Computed values

At the PET-MAD-S 1.6 (machine-learned potential) level, HgAt$_2$ (I$\bar{4}$2d) shows a stiffness matrix element C44 of 6.18 GPa, a Poisson's ratio from the Hill-averaged bulk and shear moduli of 0.350, a longitudinal wave velocity of the polycrystalline aggregate of 1.427 km s⁻¹, a S-wave velocity of the polycrystalline material of 0.685 km s⁻¹ and a Debye temperature (elastic) of 64.64 K. At the PET-OMat-S (machine-learned potential) level, InGa6N4As3 (R3m) shows a stiffness matrix element C44 of 39.01 GPa, a Poisson's ratio from the Hill-averaged bulk and shear moduli of 0.296, an empirically estimated Vickers hardness of 6.257 GPa, a longitudinal wave velocity of the polycrystalline aggregate of 5.035 km s⁻¹, a S-wave velocity of the polycrystalline material of 2.710 km s⁻¹ and a Debye temperature (elastic) of 349.6 K. At the PET-OMat-S+D3(BJ) (machine-learned potential) level, BiGaCl6 (R-3) shows a stiffness matrix element C44 of 26.26 GPa, a Poisson's ratio from the Hill-averaged bulk and shear moduli of 0.253, a longitudinal wave velocity of the polycrystalline aggregate of 3.639 km s⁻¹, a S-wave velocity of the polycrystalline material of 2.093 km s⁻¹ and a Debye temperature (elastic) of 237.8 K. At the SevenNet-0 (machine-learned potential) level, ZnPt$_6$W (P4/mmm) shows a stiffness matrix element C44 of 69.32 GPa, a Poisson's ratio from the Hill-averaged bulk and shear moduli of 0.391, a longitudinal wave velocity of the polycrystalline aggregate of 3.841 km s⁻¹, a S-wave velocity of the polycrystalline material of 1.625 km s⁻¹ and a Debye temperature (elastic) of 219.1 K. According to PET-OMat-S (machine-learned potential), BiSr$_2$I (P4/mmm) has a stiffness matrix element C44 of 9.52 GPa, a Poisson's ratio from the Hill-averaged bulk and shear moduli of 0.267, a longitudinal wave velocity of the polycrystalline aggregate of 2.851 km s⁻¹, a S-wave velocity of the polycrystalline material of 1.607 km s⁻¹ and a Debye temperature (elastic) of 155.3 K. According to PBEsol, WGe (P4/nmm) (remark: doubtful: differences from other cells or methods may come from unequal k-meshes, smearings or other settings) has a stiffness matrix element C44 of 191.4 GPa. According to MACE-MPA-0 (machine-learned potential), Ag$_4$MgP$_2$ (P4$_2$/mnm) has a stiffness matrix element C44 of 15.55 GPa, a Poisson's ratio from the Hill-averaged bulk and shear moduli of 0.383, a longitudinal wave velocity of the polycrystalline aggregate of 3.708 km s⁻¹, a S-wave velocity of the polycrystalline material of 1.615 km s⁻¹ and a Debye temperature (elastic) of 203.3 K. At the PET-OMAD-S (machine-learned potential) level, TlHgRbCl$_6$ (P312) (on the lattice of CsHgTlCl6) shows a stiffness matrix element C44 of 3.06 GPa, a Poisson's ratio from the Hill-averaged bulk and shear moduli of 0.362, a longitudinal wave velocity of the polycrystalline aggregate of 2.034 km s⁻¹, a S-wave velocity of the polycrystalline material of 0.945 km s⁻¹ and a Debye temperature (elastic) of 97.49 K. At the MACE-MPA-0 (machine-learned potential) level, Pt4Ni4Ga (I4/mmm) shows a stiffness matrix element C44 of 114.5 GPa, a Poisson's ratio from the Hill-averaged bulk and shear moduli of 0.335, a longitudinal wave velocity of the polycrystalline aggregate of 4.674 km s⁻¹, a S-wave velocity of the polycrystalline material of 2.327 km s⁻¹ and a Debye temperature (elastic) of 327.2 K. At the PBEsol+D3(BJ) level, CsCuBr2 (P4/nmm) shows a stiffness matrix element C44 of -1.43 GPa. At the PET-MAD-S 1.6+D3(BJ) (machine-learned potential) level, InCd$_2$NaS$_4$ (I$\bar{4}$2m) shows a stiffness matrix element C44 of 18.52 GPa, a Poisson's ratio from the Hill-averaged bulk and shear moduli of 0.397, a longitudinal wave velocity of the polycrystalline aggregate of 4.040 km s⁻¹, a S-wave velocity of the polycrystalline material of 1.667 km s⁻¹ and a Debye temperature (elastic) of 190.9 K. According to r2SCAN, ordered Fe$_2$CoSn$_{0.25}$Ge$_{0.75}$ (P$\bar{4}$3m) has a stiffness matrix element C44 of 129.9 GPa, a max. atomic spin moment m$_s$ of 2.897 μB, a Poisson's ratio from the Hill-averaged bulk and shear moduli of 0.304, a longitudinal wave velocity of the polycrystalline aggregate of 5.489 km s⁻¹, a S-wave velocity of the polycrystalline material of 2.911 km s⁻¹ and a Debye temperature (elastic) of 423.4 K. At the MACE-MPA-0 (machine-learned potential) level, Sr$_3$Al$_3$Ge$_2$NbO$_{14}$ (P321) shows a stiffness matrix element C44 of 51.13 GPa, a Poisson's ratio from the Hill-averaged bulk and shear moduli of 0.289, a longitudinal wave velocity of the polycrystalline aggregate of 5.971 km s⁻¹, a S-wave velocity of the polycrystalline material of 3.252 km s⁻¹ and a Debye temperature (elastic) of 451.5 K. At the PBEsol level, In2GaBAs4 (I-42m) shows a stiffness matrix element C44 of 48.98 GPa, a Poisson's ratio from the Hill-averaged bulk and shear moduli of 0.271, an empirically estimated Vickers hardness of 5.779 GPa, a longitudinal wave velocity of the polycrystalline aggregate of 4.655 km s⁻¹, a S-wave velocity of the polycrystalline material of 2.609 km s⁻¹ and a Debye temperature (elastic) of 306.2 K. At the PBEsol level, Al$_4$CuPt$_2$ (I4/mmm) shows a stiffness matrix element C44 of 54.16 GPa, a Poisson's ratio from the Hill-averaged bulk and shear moduli of 0.297, a longitudinal wave velocity of the polycrystalline aggregate of 4.842 km s⁻¹, a S-wave velocity of the polycrystalline material of 2.604 km s⁻¹ and a Debye temperature (elastic) of 351.9 K. At the PET-OMat-S (machine-learned potential) level, La12Sn3Al (P4/mmm) shows a stiffness matrix element C44 of 27.54 GPa, a Poisson's ratio from the Hill-averaged bulk and shear moduli of 0.286, a longitudinal wave velocity of the polycrystalline aggregate of 3.183 km s⁻¹, a S-wave velocity of the polycrystalline material of 1.742 km s⁻¹ and a Debye temperature (elastic) of 182.6 K. At the PBEsol level, InTi$_4$N$_3$ (P6$_3$/mmc) shows a stiffness matrix element C44 of 140.6 GPa, a Poisson's ratio from the Hill-averaged bulk and shear moduli of 0.218, a longitudinal wave velocity of the polycrystalline aggregate of 7.917 km s⁻¹, a S-wave velocity of the polycrystalline material of 4.753 km s⁻¹ and a Debye temperature (elastic) of 691.9 K. At the PET-MAD-S 1.6 (machine-learned potential) level, Ti3Mo4 (I4/mmm) shows a stiffness matrix element C44 of 29.85 GPa, a Poisson's ratio from the Hill-averaged bulk and shear moduli of 0.379, a longitudinal wave velocity of the polycrystalline aggregate of 5.178 km s⁻¹, a S-wave velocity of the polycrystalline material of 2.283 km s⁻¹ and a Debye temperature (elastic) of 305.0 K. According to SevenNet-0 (machine-learned potential), CrCoTlO$_6$ (P312) has a stiffness matrix element C44 of 13.04 GPa, a Poisson's ratio from the Hill-averaged bulk and shear moduli of 0.411, a longitudinal wave velocity of the polycrystalline aggregate of 4.331 km s⁻¹, a S-wave velocity of the polycrystalline material of 1.682 km s⁻¹ and a Debye temperature (elastic) of 252.2 K. At the PET-OMat-S (machine-learned potential) level, HgFeLa$_2$O$_6$ (R$\bar{3}$) shows a stiffness matrix element C44 of 8.30 GPa, a Poisson's ratio from the Hill-averaged bulk and shear moduli of 0.429, a longitudinal wave velocity of the polycrystalline aggregate of 4.013 km s⁻¹, a S-wave velocity of the polycrystalline material of 1.410 km s⁻¹ and a Debye temperature (elastic) of 197.7 K. According to PET-OMat-S (machine-learned potential), Bi$_8$Au$_4$PdNi$_3$ (P$\bar{3}$m1) has a stiffness matrix element C44 of 26.14 GPa, a Poisson's ratio from the Hill-averaged bulk and shear moduli of 0.362, a longitudinal wave velocity of the polycrystalline aggregate of 2.981 km s⁻¹, a S-wave velocity of the polycrystalline material of 1.384 km s⁻¹ and a Debye temperature (elastic) of 161.9 K. According to SevenNet-l3i5 (machine-learned potential), Mo$_3$V$_3$Sb$_2$ (R32) has a stiffness matrix element C44 of 57.28 GPa, a Poisson's ratio from the Hill-averaged bulk and shear moduli of 0.381, a longitudinal wave velocity of the polycrystalline aggregate of 5.316 km s⁻¹, a S-wave velocity of the polycrystalline material of 2.328 km s⁻¹ and a Debye temperature (elastic) of 311.9 K. At the PET-OMAD-S (machine-learned potential) level, BeMgGe2P4 (I-4) shows a stiffness matrix element C44 of 50.61 GPa, a Poisson's ratio from the Hill-averaged bulk and shear moduli of 0.282, a longitudinal wave velocity of the polycrystalline aggregate of 6.328 km s⁻¹, a S-wave velocity of the polycrystalline material of 3.484 km s⁻¹ and a Debye temperature (elastic) of 429.3 K. According to SevenNet-0+D3(BJ) (machine-learned potential), RhSrO$_6$I (P312) has a stiffness matrix element C44 of 37.91 GPa, a Poisson's ratio from the Hill-averaged bulk and shear moduli of 0.327, a longitudinal wave velocity of the polycrystalline aggregate of 5.030 km s⁻¹, a S-wave velocity of the polycrystalline material of 2.548 km s⁻¹ and a Debye temperature (elastic) of 350.5 K. According to MACE-MPA-0 (machine-learned potential), CsInBiH (P3m1) has a stiffness matrix element C44 of 13.52 GPa, a Poisson's ratio from the Hill-averaged bulk and shear moduli of 0.287, a longitudinal wave velocity of the polycrystalline aggregate of 2.534 km s⁻¹, a S-wave velocity of the polycrystalline material of 1.386 km s⁻¹ and a Debye temperature (elastic) of 142.1 K. At the PET-OMAD-S (machine-learned potential) level, Cu$_6$LaAs$_2$ (P4/mmm) shows a stiffness matrix element C44 of 37.71 GPa, a Poisson's ratio from the Hill-averaged bulk and shear moduli of 0.355, a longitudinal wave velocity of the polycrystalline aggregate of 4.225 km s⁻¹, a S-wave velocity of the polycrystalline material of 2.001 km s⁻¹ and a Debye temperature (elastic) of 270.8 K. According to PBEsol, chalcopyrite TlAgTe$_2$ (on the lattice of AgInTe2) has a stiffness matrix element C44 of 16.79 GPa, a Poisson's ratio from the Hill-averaged bulk and shear moduli of 0.387, a longitudinal wave velocity of the polycrystalline aggregate of 2.991 km s⁻¹, a S-wave velocity of the polycrystalline material of 1.283 km s⁻¹ and a Debye temperature (elastic) of 134.6 K. At the MACE-MPA-0 (machine-learned potential) level, PbCaC$_2$O$_6$ (R$\bar{3}$) shows a stiffness matrix element C44 of 25.02 GPa, a Poisson's ratio from the Hill-averaged bulk and shear moduli of 0.338, a longitudinal wave velocity of the polycrystalline aggregate of 4.697 km s⁻¹, a S-wave velocity of the polycrystalline material of 2.322 km s⁻¹ and a Debye temperature (elastic) of 322.2 K. According to r2SCAN+D3(BJ), PbBaBr (R$\bar{3}$m) has a stiffness matrix element C44 of 20.63 GPa and a Poisson's ratio from the Hill-averaged bulk and shear moduli of 0.316. At the MACE-MPA-0 (machine-learned potential) level, Pt5Zn3 (R-3m) shows a stiffness matrix element C44 of 56.89 GPa, a Poisson's ratio from the Hill-averaged bulk and shear moduli of 0.362, a longitudinal wave velocity of the polycrystalline aggregate of 4.142 km s⁻¹, a S-wave velocity of the polycrystalline material of 1.927 km s⁻¹ and a Debye temperature (elastic) of 262.1 K. At the MACE-MPA-0 (machine-learned potential) level, CrMnSnO$_6$ (P312) shows a stiffness matrix element C44 of 95.97 GPa, a Poisson's ratio from the Hill-averaged bulk and shear moduli of 0.281, a longitudinal wave velocity of the polycrystalline aggregate of 7.215 km s⁻¹, a S-wave velocity of the polycrystalline material of 3.983 km s⁻¹ and a Debye temperature (elastic) of 600.9 K. According to PET-OMat-S (machine-learned potential), Au5NiSb (P4/mmm) (on the lattice of Au5NiAs) has a stiffness matrix element C44 of 41.03 GPa, a Poisson's ratio from the Hill-averaged bulk and shear moduli of 0.407, a longitudinal wave velocity of the polycrystalline aggregate of 3.420 km s⁻¹, a S-wave velocity of the polycrystalline material of 1.352 km s⁻¹ and a Debye temperature (elastic) of 173.4 K.